Simulation summary

- Sc4CoIr2Zn (space group #166): r²SCAN + spin-orbit coupling MAE/V 0.64 MJ/m³, magnetocrystalline anisotropy energy 0.54 meV per magnetic atom
- ZnSc2GeO6 (space group #146): r2SCAN one-dimensional r.m.s. amplitude of vibration of zinc atoms at 0 K 0.044 Å, one-dimensional r.m.s. amplitude of vibration of scandium atoms at 0 K 0.041 Å, one-dimensional r.m.s. amplitude of vibration of germanium atoms at 0 K 0.034 Å, one-dimensional r.m.s. amplitude of vibration of oxygen atoms at 0 K 0.053 Å
- YAuZn3 (space group P21/m): r2SCAN main component Vzz of the EFG tensor at Au 11.7 ×10²¹ V/m², asymmetry parameter η of the Au EFG tensor 0.80, magnitude of CQ(Au) 154 MHz, highest Au NQR frequency 85.1 MHz
- CaAsI (space group #11): r²SCAN+rVV10 asymmetry parameter η of the Ca EFG tensor 0.37
- Ba2Nb2O7 (space group #36), O_i defect, defect formation energy minimized over growth conditions: r²SCAN with HSE06 band edges formation energy at the VBM for charge state +3 -1.56 eV, formation energy at the VBM for charge state +1 1.01 eV
- CaCrZr2N4 (space group #63): r²SCAN + spin-orbit coupling MAE/V 0.057 MJ/m³, magnetocrystalline anisotropy energy 0.036 meV per magnetic atom
- Rb3IrF7 (space group #8), Ir-193 Moessbauer spectrometry: r2SCAN electric quadrupole splitting at the iridium nucleus -6.31 mm/s, main component Vzz of the EFG tensor at Ir -40.9 ×10²¹ V/m², asymmetry parameter η of the Ir EFG tensor 0.10
- YScCr2O6 (space group #146): r²SCAN + spin-orbit coupling MAE/V -0.050 MJ/m³, magnetocrystalline anisotropy energy -0.017 meV per magnetic atom
- Zr3Pt2CuAl3 (space group #189): r2SCAN main component Vzz of the EFG tensor at Cu 0.17 ×10²¹ V/m², magnitude of CQ(Cu) 0.883 MHz, highest Cu NQR frequency 0.441 MHz, asymmetry parameter η of the Al EFG tensor 0.09
- Hf3Zr electrode on SiO2: r2SCAN (remark: a learned potential made the glass; the effective work function missed its lab check) rigid work of separation 3.199 J/m^2
- Fm-3m Pb(110) on Ia-3d Y3Al5O12(110): r²SCAN+rVV10 interface dipole potential 0.51 eV
- La2MgIr3As4 (space group #115): r2SCAN elastic modulus c44 38.6 GPa
- Sc2Cu3Au (space group #99): r2SCAN main component Vzz of the EFG tensor at Au -17.4 ×10²¹ V/m², asymmetry parameter η of the Au EFG tensor 0.00, magnitude of CQ(Au) 230 MHz, highest Au NQR frequency 115 MHz
- C2/c SrAl4O7(001) on Fm-3m PbPo(110): r²SCAN+rVV10 W_sep 0.69 J/m^2, interface dipole potential -0.18 eV
- Zn2SiO4 (space group #121): r2SCAN (remark: signs depend on the cell's orientation) electro-optical coefficient r63 -0.13 pm/V
- monoclinic ZrO2 (space group #14), nearest-neighbor V_O–Ta_Zr pair: HSE06 pair binding energy (> 0 is attractive) for (Ta_Zr–V_O)[3-] formed from Ta_Zr[0] + V_O[-] + 2 e⁻ 0.82 eV
- SrYAu (space group P4/nmm): r2SCAN main component Vzz of the EFG tensor at Au -11.6 ×10²¹ V/m², asymmetry parameter η of the Au EFG tensor 0.00, magnitude of CQ(Au) 154 MHz, highest Au NQR frequency 76.8 MHz
- amorphous Si4O5N2, H on N's site: HSE06 (remark: this method failed its lab check in oxides; a learned potential made the glass; HSE06 spreads holes too much in silica) std. dev. of the +1/0 charge transition level (above VBM, over sites) 1.04 eV, std. dev. of the +2/0 charge transition level (above VBM, over sites) 0.71 eV
- Au3Bi5Sb (space group P31m): r²SCAN+rVV10 main component Vzz of the EFG tensor at Au 8.01 ×10²¹ V/m², asymmetry parameter η of the Au EFG tensor 0.50, magnitude of CQ(Au) 106 MHz, highest Au NQR frequency 55.1 MHz
- CdI2-type MgI2: r²SCAN+rVV10 and r²SCAN m* (hole polaron) 2.0 m₀
- Cu8Au2Si (space group #12): r2SCAN main component Vzz of the EFG tensor at Au 2.93 ×10²¹ V/m², asymmetry parameter η of the Au EFG tensor 0.99, magnitude of CQ(Au) 38.8 MHz, highest Au NQR frequency 22.3 MHz
- Rb2BiF6 (space group #14): r2SCAN electron DOS mass mde 7.5 m₀, CB effective density of states at 300 K 5.1e+20 cm^-3, energy difference from the first conduction band to the next with the same spin 0.00 eV, VB effective density of states at 300 K 1.3e+21 cm^-3
- SrCu3Pd4O12 (space group #204): r2SCAN paramagnetic Curie temperature θp -133 K
- Nb2O5 (space group #1), Hf_Nb defect, Wyckoff site 1a, (x, y, z) = (0.94, 0.35, 0.53), atomic chemical potentials minimizing the defect formation energy: r²SCAN with HSE06 band edges (remark: further charges may be stable) formation energy with the Fermi level at midgap 1.18 eV
- Li7NbO6 (space group #146), Cl_O defect, Wyckoff position 9b at (0.05, 0.35, 0.93): r²SCAN with HSE06 band edges (remark: further charges may be stable; The perfect crystal gains by a distortion that a defect or a carrier set off in another calculation, so it is probably unstable at 0 K, and these numbers are for the undistorted form) classical barrier ΔEb for non-radiative hole capture in the 0 charge state 3.04 eV
- CsMnSe2 (space group #15): r²SCAN + spin-orbit coupling m_orb(Mn) for M ∥ [0.04 1 0.04] 0.030 μ_B, m_orb(Mn) for M ∥ [1 −0.01 0.55] 0.032 μ_B
- Pd(111) on AlPO4(10−12) (berlinite structure): r²SCAN+rVV10 with HSE06 band edges ΦBn 3.70 eV
- elpasolite Cs2NaLaCl6 (space group #225), conduction electrons: HSE06 + spin-orbit coupling S (900 K, doping 1e+18 cm⁻³) -777 μV K⁻¹, S (900 K, doping 1e+19 cm⁻³) -579 μV K⁻¹, S (900 K, doping 1e+20 cm⁻³) -382 μV K⁻¹, S (900 K, doping 1e+21 cm⁻³) -192 μV K⁻¹
- CuIrSiS4 (space group Imma): r2SCAN asymmetry parameter η of the Cu EFG tensor 0.05
- Cu2HgSnSe3S (space group #8): r2SCAN magnitude of CQ(Hg) 17.5 MHz, highest Hg NQR frequency 8.78 MHz
- Ba2SrTe3 (space group P-3m1): HSE06 + spin-orbit coupling 900 K thermoelectric power (TEP) without doping -324 μV K⁻¹
- LaFe2Ga (space group #51): r²SCAN + spin-orbit coupling MAE/V 0.52 MJ/m³, magnetocrystalline anisotropy energy 0.12 meV per magnetic atom, magnetocrystalline anisotropy field μ₀H_A 2.0 T, magnetic hardness parameter 1.23, theoretical maximum energy product 86 kJ/m³